Relaxed structures from a DFT study of these cases:
- a Si dangling bond (backed by three Si) with added O near the interface of nitrided SiO2 on Si(001)
- a Si dangling bond (backed by three Si) near the interface of nitrided SiO2 on Si(001)

They can include metastable forms and reference structures, such as a clean host or a free molecule. Learned potentials proposed many of the starting structures, and made any amorphous part.

A periodic cell (H4N9O80Si169, charge +1, net moment 2 μB), relaxed in r2SCAN:
262
Lattice="12.1738 0 0 0 12.1738 0 0.1774 0.0424 29.7856" pbc="T T T"
O 0.747 5.762 0.132
O 4.865 9.846 0.176
O 7.221 2.585 0.319
Si 10.702 11.723 0.324
Si 1.618 0.281 0.357
Si 8.769 3.046 0.548
Si 4.034 5.38 0.541
O 1.294 3.402 0.638
Si 10.771 7.882 0.587
Si 6.364 10.366 0.6
Si 5.784 1.91 0.656
Si 8.489 6.996 0.719
Si 3.414 9.277 0.71
Si 0.077 6.339 1.552
Si 9.798 1.259 1.739
Si 1.415 2.206 1.746
Si 10.941 9.876 1.81
Si 4.857 3.666 1.902
Si 8.612 4.964 1.886
Si 3.756 7.286 1.872
Si 7.349 8.642 1.905
Si 6.105 0.035 2.007
Si 2.42 10.934 1.968
Si 11.648 1.84 3.099
Si 10.56 5.44 3.085
Si 1.838 6.756 3.119
Si 8.03 0.616 3.213
Si 3.085 2.968 3.248
Si 6.741 4.321 3.193
Si 5.554 7.918 3.236
Si 9.165 9.285 3.243
Si 0.594 10.305 3.241
Si 4.241 11.638 3.297
Si 9.855 7.323 4.448
Si 0.036 0.027 4.536
Si 7.378 2.475 4.538
Si 11.056 3.65 4.522
Si 2.428 4.884 4.486
Si 6.146 6.104 4.599
Si 1.251 8.504 4.587
Si 4.899 9.756 4.575
Si 3.699 1.246 4.691
Si 8.578 11.027 4.664
Si 5.574 1.857 5.949
Si 9.209 3.079 5.888
Si 0.661 4.277 5.912
Si 4.268 5.487 5.879
Si 8.022 6.721 5.867
Si 11.6 7.918 5.918
Si 3.083 9.134 5.927
Si 6.723 10.38 5.941
Si 1.837 0.619 5.955
Si 10.429 11.612 5.961
Si 6.138 0.022 7.312
Si 9.803 1.268 7.29
Si 1.259 2.469 7.296
Si 4.912 3.689 7.277
Si 8.597 4.906 7.263
Si 0.043 6.1 7.281
Si 3.688 7.3 7.279
Si 7.373 8.531 7.258
Si 11.018 9.751 7.29
Si 2.47 10.956 7.291
Si 7.982 0.628 8.639
Si 3.089 3.071 8.647
Si 6.748 4.312 8.62
Si 10.402 5.515 8.647
Si 1.866 6.706 8.65
Si 5.534 7.914 8.616
Si 9.183 9.148 8.636
Si 4.298 11.579 8.644
Si 11.617 1.868 8.659
Si 0.667 10.335 8.662
Si 3.68 1.232 9.99
Si 7.362 2.468 9.962
Si 11.022 3.703 10.006
Si 2.501 4.901 10.026
Si 6.146 6.123 10.018
Si 9.784 7.334 10.021
Si 1.257 8.513 10.04
Si 4.898 9.733 9.988
Si 8.576 10.968 9.997
Si 12.231 12.185 9.984
Si 5.524 1.855 11.296
Si 9.183 3.094 11.324
Si 6.731 10.338 11.328
Si 10.417 11.569 11.339
Si 1.868 0.605 11.368
Si 0.674 4.29 11.38
Si 4.321 5.547 11.4
Si 7.968 6.721 11.395
Si 11.596 7.928 11.41
Si 3.084 9.125 11.396
Si 9.829 1.261 12.625
Si 6.084 12.179 12.62
Si 1.291 2.445 12.709
Si 4.979 3.681 12.669
Si 8.581 4.875 12.741
Si 7.338 8.551 12.747
Si 12.212 6.091 12.761
Si 3.709 7.356 12.831
Si 10.994 9.777 12.761
Si 2.42 10.942 12.752
Si 7.948 0.651 13.862
Si 3.176 3.065 14.006
Si 4.289 11.546 14.035
Si 11.635 1.817 14.052
Si 6.761 4.255 14.107
Si 10.408 5.412 14.132
Si 9.157 9.178 14.107
Si 1.825 6.732 14.155
Si 5.566 7.972 14.207
Si 0.608 10.356 14.201
Si 3.742 1.23 15.335
Si 7.374 2.359 15.341
Si 8.519 11.121 15.315
Si 2.514 4.837 15.372
Si 9.788 7.284 15.377
Si 12.182 0.053 15.532
Si 11.017 3.563 15.503
Si 6.16 6.041 15.5
Si 1.176 8.524 15.6
Si 4.978 9.882 15.561
Si 1.879 0.922 16.748
Si 5.722 1.307 16.727
Si 9.322 2.403 16.694
Si 0.87 3.865 16.724
Si 4.167 5.811 16.747
Si 7.931 6.961 16.734
Si 6.615 11.234 16.728
Si 10.102 12.174 16.714
Si 3.188 8.893 16.813
Si 11.375 8.066 16.895
H 10.787 9.435 16.936
O 3.705 7.357 17
O 7.252 8.476 17.016
O 1.38 2.399 17.278
O 0.731 4.89 17.976
O 2.33 12.136 17.99
O 5.292 1.992 18.062
O 8.972 3.211 18.113
O 4.22 5.188 18.244
N 9.955 11.331 18.251
N 3.007 9.483 18.45
O 0.412 10.474 18.384
N 7.188 10.784 18.371
Si 7.039 9.081 18.527
Si 1.954 10.793 18.822
Si 8.408 6.665 19.03
O 5.561 8.705 19.021
Si 8.468 11.654 19.121
Si 11.198 10.574 19.218
O 8.206 1.08 19.304
Si 11.19 7.457 19.254
O 8.132 8.259 19.419
Si 8.355 2.685 19.531
O 7.142 5.811 19.53
Si 0.845 5.219 19.559
Si 4.07 8.735 19.623
N 9.951 6.193 19.675
O 0.429 6.788 19.734
Si 3.807 5.592 19.764
O 6.91 3.273 19.966
O 3.692 7.199 19.966
O 2.34 4.976 20.105
N 10.968 9.012 20.056
O 11.884 4.333 20.297
O 1.963 11.034 20.416
O 11.335 11.702 20.396
Si 6.543 4.728 20.567
O 8.764 11.13 20.631
Si 10.365 4.782 20.705
O 4.95 4.946 20.71
N 9.404 3.283 20.798
O 4.056 9.636 20.973
Si 10.09 11.666 21.439
Si 2.922 10.588 21.642
Si 10.744 9.006 21.797
O 7.354 5.03 21.944
O 9.818 0.885 22.113
O 10.486 5.337 22.245
Si 9.313 2.396 22.316
O 9.434 8.18 22.255
O 3.474 11.954 22.298
O 10.5 10.488 22.439
O 12.051 8.46 22.586
O 2.172 9.715 22.764
O 7.848 2.25 23.039
O 5.849 0.514 23.087
O 10.385 3.006 23.347
Si 7.052 5.66 23.398
Si 10.992 4.486 23.533
O 5.456 5.531 23.484
Si 4.308 0.331 23.551
O 0.427 4.441 23.602
O 7.431 7.226 23.568
Si 0.956 9.103 23.612
Si 8.746 8.169 23.732
Si 6.989 1.238 23.986
O 2.9 5.239 24.003
O 3.856 1.785 24.15
O 8.395 9.658 24.3
O 7.796 4.785 24.544
O 7.924 0.087 24.58
Si 4.371 5.433 24.643
O 1.44 7.911 24.591
O 0.369 10.265 24.561
Si 1.574 4.64 24.709
H 9.664 7.54 24.675
O 4.153 11.411 24.74
O 10.382 5.04 24.921
Si 8.737 11.002 25.149
O 10.293 11.456 25.091
O 6.188 1.964 25.241
Si 4.63 2.465 25.431
O 1.872 3.29 25.543
O 4.656 4.086 25.503
O 4.506 6.792 25.513
Si 8.982 4.642 25.64
Si 11.667 10.915 25.734
O 1.099 5.649 25.858
O 5.358 9.392 25.885
Si 0.901 7.223 25.951
Si 4.357 10.656 26.134
O 9.057 3.141 26.248
O 11.503 7.442 26.222
Si 5.262 7.867 26.46
O 0.363 12.051 26.485
O 2.975 10.008 26.708
O 8.363 10.758 26.706
O 6.739 7.361 26.797
N 3.772 2.042 26.893
O 8.72 5.647 26.861
O 11.261 9.885 26.908
Si 2.289 2.93 27.065
O 1.697 7.775 27.233
O 9.217 8.196 27.264
Si 10.816 8.404 27.314
O 4.857 11.741 27.251
O 10.802 1.488 27.484
Si 8.147 7.008 27.481
Si 9.397 2.265 27.572
H 7.271 1.336 27.692
O 1.16 2.018 27.742
Si 2.865 8.742 27.723
Si 12.249 0.843 27.751
N 8.231 1.051 27.84
O 4.299 7.97 27.768
Si 4.209 0.843 28.036
O 2.339 4.243 28.044
Si 8.44 11.552 28.111
O 9.539 3.309 28.829
O 11.353 8.094 28.797
O 9.857 11.338 28.899
O 2.952 0.404 28.97
O 5.341 1.478 29.008
O 7.296 10.857 29.026
O 7.927 6.792 29.059
H 5.127 5.624 29.174
O 2.555 9.194 29.235
N 0.215 0.103 29.343
Si 2.091 4.694 29.595

A periodic cell (H4N9O80Si169, charge -1), relaxed in r2SCAN:
262
Lattice="12.1738 0 0 0 12.1738 0 0.1774 0.0424 29.7856" pbc="T T T"
O 0.747 5.766 0.131
O 4.865 9.848 0.167
O 7.219 2.593 0.305
Si 10.701 11.722 0.336
Si 1.618 0.288 0.37
Si 8.768 3.047 0.558
O 1.29 3.407 0.64
Si 4.035 5.38 0.553
Si 10.772 7.881 0.597
Si 6.364 10.365 0.608
Si 5.786 1.914 0.667
Si 8.493 6.994 0.729
Si 3.418 9.279 0.72
Si 0.076 6.337 1.559
Si 9.794 1.258 1.736
Si 1.414 2.207 1.75
Si 10.945 9.875 1.811
Si 4.856 3.662 1.904
Si 8.614 4.963 1.887
Si 3.757 7.29 1.872
Si 7.35 8.643 1.902
Si 6.106 0.036 2.002
Si 2.421 10.935 1.967
Si 11.645 1.84 3.103
Si 10.561 5.438 3.092
Si 1.84 6.753 3.123
Si 8.028 0.615 3.22
Si 6.74 4.322 3.2
Si 5.557 7.917 3.241
Si 9.166 9.284 3.247
Si 0.597 10.301 3.248
Si 3.08 2.968 3.253
Si 4.243 11.64 3.301
Si 9.856 7.326 4.447
Si 0.036 0.024 4.533
Si 7.378 2.472 4.537
Si 11.055 3.646 4.524
Si 2.429 4.881 4.487
Si 6.146 6.104 4.601
Si 1.252 8.504 4.588
Si 4.898 9.758 4.571
Si 3.7 1.243 4.691
Si 8.578 11.025 4.663
Si 9.206 3.077 5.894
Si 0.661 4.275 5.914
Si 4.269 5.485 5.883
Si 8.024 6.721 5.87
Si 11.601 7.915 5.921
Si 3.086 9.131 5.929
Si 6.722 10.377 5.944
Si 1.836 0.617 5.957
Si 5.573 1.858 5.953
Si 10.429 11.611 5.963
Si 6.137 0.02 7.312
Si 9.802 1.265 7.291
Si 1.258 2.466 7.296
Si 4.913 3.687 7.28
Si 8.597 4.906 7.264
Si 0.043 6.097 7.28
Si 3.69 7.298 7.279
Si 7.373 8.531 7.259
Si 11.019 9.751 7.288
Si 2.47 10.953 7.29
Si 7.98 0.625 8.643
Si 3.09 3.065 8.65
Si 6.749 4.31 8.625
Si 10.403 5.512 8.649
Si 5.534 7.911 8.621
Si 9.182 9.149 8.639
Si 4.296 11.577 8.647
Si 11.615 1.866 8.661
Si 1.867 6.702 8.65
Si 0.667 10.334 8.662
Si 3.678 1.229 9.996
Si 7.361 2.465 9.967
Si 11.02 3.701 10.007
Si 2.501 4.897 10.027
Si 6.147 6.12 10.024
Si 9.785 7.333 10.021
Si 1.257 8.507 10.038
Si 4.898 9.73 9.991
Si 8.574 10.966 10.003
Si 12.232 12.183 9.984
Si 5.523 1.85 11.303
Si 9.185 3.09 11.327
Si 6.727 10.341 11.336
Si 10.419 11.569 11.339
Si 1.863 0.602 11.373
Si 0.672 4.284 11.38
Si 4.321 5.535 11.406
Si 7.97 6.72 11.398
Si 11.598 7.926 11.409
Si 3.08 9.122 11.395
Si 9.823 1.254 12.63
Si 6.077 12.178 12.638
Si 1.295 2.446 12.718
Si 4.978 3.672 12.684
Si 8.579 4.872 12.745
Si 7.335 8.548 12.75
Si 12.214 6.087 12.761
Si 3.708 7.352 12.829
Si 10.992 9.774 12.763
Si 2.424 10.936 12.754
Si 7.947 0.655 13.865
Si 11.631 1.817 14.05
Si 3.176 3.042 14.016
Si 4.267 11.559 14.045
Si 6.774 4.231 14.111
Si 10.411 5.406 14.128
Si 9.155 9.184 14.102
Si 1.827 6.727 14.152
Si 5.561 7.971 14.203
Si 0.604 10.36 14.196
Si 8.498 11.119 15.317
Si 3.769 1.232 15.38
Si 7.358 2.336 15.369
Si 2.526 4.832 15.37
Si 9.787 7.284 15.368
Si 12.172 0.053 15.537
Si 11.022 3.563 15.513
Si 6.16 6.03 15.489
Si 1.181 8.526 15.596
Si 4.973 9.885 15.556
Si 1.871 0.921 16.72
Si 9.314 2.413 16.674
Si 0.877 3.866 16.708
Si 4.174 5.813 16.736
Si 7.929 6.955 16.712
Si 6.592 11.266 16.708
Si 10.089 12.174 16.694
Si 5.697 1.354 16.77
Si 3.194 8.894 16.796
Si 11.376 8.066 16.879
H 10.788 9.433 16.937
O 3.707 7.357 17.012
O 7.248 8.467 17.005
O 1.376 2.4 17.272
O 0.737 4.89 17.971
O 2.313 12.141 17.982
O 8.955 3.212 18.111
O 5.479 1.95 18.184
O 4.233 5.193 18.241
N 9.954 11.331 18.245
N 3.011 9.488 18.442
O 0.412 10.461 18.387
N 7.184 10.789 18.359
Si 7.043 9.09 18.506
Si 1.955 10.797 18.807
Si 8.411 6.666 19.006
O 5.571 8.707 19.026
Si 8.464 11.651 19.11
Si 11.192 7.458 19.236
Si 11.193 10.576 19.205
O 8.238 1.074 19.345
O 8.137 8.261 19.4
Si 8.341 2.682 19.522
Si 0.852 5.223 19.547
O 7.147 5.816 19.527
Si 4.074 8.741 19.606
N 9.953 6.192 19.667
O 0.43 6.791 19.731
Si 3.814 5.601 19.753
O 6.923 3.281 20.023
O 3.693 7.206 19.965
O 2.346 4.986 20.102
N 10.967 9.01 20.052
O 11.894 4.34 20.298
O 1.968 11.042 20.407
O 11.334 11.697 20.394
Si 6.55 4.745 20.571
O 8.763 11.111 20.622
Si 10.368 4.783 20.692
O 4.955 4.968 20.717
N 9.413 3.285 20.79
O 4.056 9.634 20.969
Si 10.081 11.662 21.425
Si 2.922 10.588 21.627
Si 10.738 9.008 21.784
O 7.362 5.068 21.95
O 9.81 0.877 22.112
O 10.491 5.337 22.24
Si 9.318 2.396 22.298
O 9.427 8.183 22.255
O 3.476 11.947 22.302
O 10.495 10.487 22.434
O 12.039 8.461 22.591
O 2.164 9.719 22.753
O 7.855 2.257 23.039
O 5.854 0.514 23.09
O 10.391 2.999 23.338
Si 7.058 5.673 23.406
Si 10.993 4.481 23.522
O 5.461 5.544 23.494
Si 4.313 0.326 23.551
O 0.429 4.437 23.603
O 7.437 7.237 23.602
Si 0.95 9.109 23.604
Si 8.755 8.181 23.737
Si 6.995 1.246 23.983
O 2.902 5.244 24.005
O 3.856 1.778 24.152
O 8.399 9.668 24.306
O 7.795 4.786 24.55
O 7.928 0.095 24.584
Si 4.373 5.436 24.647
O 1.437 7.919 24.587
O 0.374 10.273 24.561
Si 1.575 4.643 24.709
H 9.685 7.559 24.674
O 4.162 11.407 24.742
O 10.384 5.032 24.913
O 10.299 11.464 25.092
O 6.189 1.971 25.236
Si 8.743 11.012 25.154
Si 4.63 2.463 25.433
O 1.879 3.297 25.547
O 4.656 4.086 25.5
O 4.505 6.792 25.522
Si 8.986 4.64 25.64
Si 11.672 10.92 25.736
O 1.1 5.657 25.854
Si 0.902 7.23 25.949
O 5.364 9.392 25.893
Si 4.362 10.657 26.14
O 11.506 7.444 26.226
O 9.059 3.142 26.255
Si 5.265 7.867 26.469
O 0.366 12.053 26.49
O 2.98 10.008 26.71
O 8.371 10.767 26.709
O 6.742 7.356 26.803
N 3.773 2.044 26.895
O 8.73 5.653 26.855
O 11.265 9.885 26.904
Si 2.291 2.934 27.072
O 1.703 7.78 27.229
O 9.218 8.2 27.256
Si 10.817 8.406 27.319
O 4.857 11.747 27.253
O 10.8 1.485 27.477
Si 8.153 7.009 27.485
Si 9.398 2.266 27.583
O 1.154 2.024 27.736
Si 2.868 8.745 27.731
Si 12.248 0.843 27.761
H 7.269 1.346 27.774
O 4.301 7.97 27.773
N 8.234 1.05 27.853
Si 4.21 0.848 28.045
O 2.34 4.246 28.049
Si 8.445 11.551 28.122
O 9.543 3.311 28.835
O 11.349 8.094 28.799
O 9.864 11.329 28.899
O 2.948 0.414 28.969
O 5.346 1.483 29.008
O 7.296 10.854 29.025
O 7.938 6.791 29.059
H 5.119 5.62 29.176
O 2.556 9.195 29.238
N 0.215 0.106 29.344
Si 2.093 4.698 29.605

A periodic cell (H4N9O80Si169, charge -1), relaxed in r2SCAN:
262
Lattice="12.1738 0 0 0 12.1738 0 0.1774 0.0424 29.7856" pbc="T T T"
O 0.766 5.785 0.133
O 4.88 9.86 0.18
O 7.236 2.603 0.328
Si 10.717 11.728 0.345
Si 1.637 0.294 0.375
Si 8.786 3.054 0.573
Si 4.051 5.388 0.567
Si 10.782 7.89 0.601
Si 6.381 10.374 0.614
Si 5.804 1.917 0.678
O 1.291 3.436 0.679
Si 8.504 7.004 0.741
Si 3.43 9.292 0.723
Si 0.09 6.348 1.56
Si 9.81 1.261 1.748
Si 1.43 2.211 1.756
Si 10.957 9.88 1.821
Si 4.872 3.666 1.912
Si 8.627 4.97 1.897
Si 3.772 7.301 1.877
Si 7.365 8.652 1.914
Si 6.125 0.039 2.013
Si 2.435 10.943 1.979
Si 11.663 1.838 3.111
Si 10.577 5.444 3.096
Si 1.855 6.755 3.125
Si 8.046 0.615 3.23
Si 6.755 4.323 3.207
Si 5.573 7.92 3.247
Si 3.098 2.965 3.259
Si 9.18 9.288 3.257
Si 0.611 10.301 3.253
Si 4.26 11.64 3.308
Si 0.05 0.022 4.539
Si 7.394 2.473 4.543
Si 11.07 3.648 4.526
Si 2.443 4.879 4.486
Si 9.87 7.327 4.452
Si 6.16 6.104 4.605
Si 1.265 8.502 4.59
Si 4.915 9.757 4.576
Si 3.717 1.242 4.697
Si 8.593 11.026 4.674
Si 9.223 3.075 5.897
Si 0.676 4.275 5.915
Si 4.281 5.478 5.881
Si 8.04 6.718 5.874
Si 11.615 7.914 5.923
Si 3.102 9.124 5.928
Si 1.851 0.613 5.958
Si 5.589 1.853 5.958
Si 6.736 10.374 5.951
Si 10.446 11.609 5.97
Si 6.149 0.015 7.318
Si 9.817 1.263 7.295
Si 1.271 2.463 7.292
Si 4.926 3.682 7.28
Si 8.614 4.902 7.268
Si 0.057 6.097 7.281
Si 3.699 7.287 7.274
Si 7.387 8.525 7.262
Si 11.036 9.747 7.292
Si 2.487 10.945 7.285
Si 7.995 0.617 8.644
Si 3.1 3.06 8.646
Si 6.763 4.303 8.623
Si 5.544 7.893 8.611
Si 9.199 9.142 8.639
Si 4.305 11.567 8.647
Si 11.633 1.861 8.661
Si 10.422 5.506 8.653
Si 1.879 6.7 8.652
Si 0.692 10.323 8.659
Si 3.68 1.221 9.992
Si 7.375 2.457 9.965
Si 11.042 3.694 10.011
Si 2.506 4.889 10.022
Si 6.158 6.108 10.021
Si 9.804 7.328 10.021
Si 1.275 8.503 10.048
Si 4.9 9.707 9.976
Si 8.589 10.956 10.002
Si 0.087 12.173 9.972
Si 5.528 1.837 11.287
Si 9.203 3.079 11.322
Si 6.73 10.303 11.31
Si 10.457 11.546 11.318
Si 1.871 0.605 11.383
Si 0.69 4.275 11.392
Si 4.322 5.531 11.393
Si 7.987 6.709 11.388
Si 11.616 7.914 11.415
Si 3.097 9.12 11.41
Si 9.879 1.235 12.594
Si 6.069 12.139 12.589
Si 1.301 2.44 12.747
Si 4.966 3.66 12.658
Si 8.603 4.867 12.735
Si 7.348 8.527 12.744
Si 12.228 6.075 12.771
Si 3.718 7.337 12.833
Si 11.014 9.764 12.763
Si 2.433 10.944 12.767
Si 7.991 0.548 13.739
Si 3.19 3.051 14.039
Si 11.627 1.825 14.085
Si 6.763 4.231 14.052
Si 10.424 5.397 14.142
Si 9.176 9.148 14.091
Si 4.289 11.558 14.055
Si 1.838 6.724 14.162
Si 5.582 7.931 14.201
Si 0.616 10.359 14.208
Si 7.433 2.275 15.136
Si 8.535 11.089 15.281
Si 3.774 1.236 15.42
Si 2.521 4.834 15.397
Si 9.811 7.273 15.38
Si 6.179 5.986 15.499
Si 4.964 9.847 15.536
Si 12.174 0.051 15.554
Si 11.002 3.57 15.567
Si 1.18 8.522 15.603
Si 5.856 1.273 16.536
Si 9.236 2.385 16.628
Si 7.966 6.879 16.726
Si 6.626 11.152 16.671
Si 10.077 12.174 16.694
Si 1.861 0.925 16.76
Si 0.869 3.883 16.757
Si 4.183 5.811 16.756
Si 3.184 8.889 16.81
Si 11.387 8.082 16.9
H 10.807 9.455 16.886
O 3.713 7.356 17.014
O 7.217 8.365 16.993
O 1.387 2.41 17.294
O 8.486 3.098 17.942
O 5.978 2.094 17.958
O 0.756 4.91 18.006
O 2.34 12.165 18.022
N 9.922 11.319 18.222
O 4.273 5.203 18.264
N 7.167 10.67 18.313
N 3 9.502 18.445
O 0.406 10.517 18.377
Si 7.012 8.982 18.493
Si 1.946 10.809 18.828
Si 7.324 2.38 18.854
Si 8.476 6.602 19.031
O 5.534 8.647 19.012
Si 8.414 11.569 19.074
O 7.953 0.933 19.183
Si 11.185 10.624 19.209
Si 11.224 7.505 19.274
O 8.098 8.186 19.406
O 7.252 5.662 19.49
Si 0.875 5.275 19.589
Si 4.052 8.745 19.618
N 10.023 6.26 19.704
O 0.497 6.866 19.707
Si 3.841 5.626 19.783
O 3.649 7.225 19.979
O 6.74 3.181 20.119
O 2.382 4.993 20.107
N 10.979 9.075 20.056
O 11.313 11.786 20.349
O 11.945 4.431 20.375
O 1.964 11.043 20.427
Si 6.602 4.712 20.617
O 8.76 11.15 20.602
O 5.008 5.048 20.734
Si 10.391 4.835 20.8
N 9.4 3.521 20.888
O 4.066 9.66 20.963
Si 10.064 11.781 21.399
Si 2.931 10.601 21.648
Si 10.727 9.106 21.788
O 9.768 0.996 22.047
O 7.347 5.115 21.989
Si 9.297 2.557 22.228
O 9.41 8.287 22.244
O 10.615 5.49 22.328
O 3.496 11.961 22.309
O 10.499 10.6 22.406
O 12.024 8.548 22.592
O 2.188 9.724 22.774
O 7.834 2.324 23.03
O 5.871 0.536 23.094
O 10.328 3.061 23.412
Si 7.069 5.712 23.448
O 5.471 5.586 23.547
Si 4.338 0.341 23.563
Si 10.997 4.515 23.562
O 7.455 7.278 23.621
Si 0.951 9.138 23.616
O 0.439 4.398 23.66
Si 8.767 8.231 23.736
Si 7.024 1.298 23.966
O 2.912 5.24 24.031
O 3.866 1.785 24.173
O 8.404 9.713 24.316
O 7.95 0.143 24.585
O 7.813 4.836 24.591
O 1.417 7.926 24.584
O 0.401 10.306 24.58
Si 1.584 4.639 24.74
Si 4.374 5.446 24.683
H 9.724 7.614 24.65
O 4.186 11.411 24.746
O 10.418 5.077 24.979
O 10.317 11.494 25.106
O 6.202 1.984 25.245
Si 8.755 11.059 25.153
Si 4.65 2.471 25.448
O 4.665 4.093 25.531
O 1.902 3.3 25.586
O 4.482 6.797 25.572
Si 9.015 4.665 25.666
Si 11.684 10.943 25.748
O 1.13 5.669 25.884
O 5.372 9.392 25.904
Si 0.906 7.24 25.957
Si 4.382 10.665 26.145
O 11.511 7.451 26.244
O 9.066 3.163 26.282
Si 5.266 7.872 26.494
O 0.383 12.068 26.513
O 2.995 10.031 26.721
O 8.381 10.8 26.711
O 6.742 7.357 26.823
N 3.797 2.043 26.916
O 8.741 5.659 26.902
O 11.27 9.899 26.908
Si 2.318 2.934 27.101
O 1.708 7.811 27.229
O 9.219 8.216 27.27
Si 10.819 8.422 27.323
O 4.886 11.748 27.262
O 10.824 1.509 27.506
Si 8.158 7.02 27.502
Si 9.418 2.287 27.597
H 7.295 1.358 27.726
Si 2.873 8.768 27.739
Si 12.267 0.858 27.78
O 1.186 2.027 27.781
O 4.308 7.997 27.803
N 8.254 1.071 27.874
Si 4.234 0.843 28.056
O 2.371 4.245 28.081
Si 8.46 11.57 28.128
O 11.353 8.118 28.808
O 9.567 3.323 28.859
O 9.877 11.344 28.911
O 2.976 0.4 28.985
O 5.365 1.477 29.028
O 7.317 10.863 29.036
O 7.934 6.821 29.08
H 5.132 5.627 29.188
O 2.56 9.218 29.25
N 0.232 0.109 29.362
Si 2.108 4.708 29.625
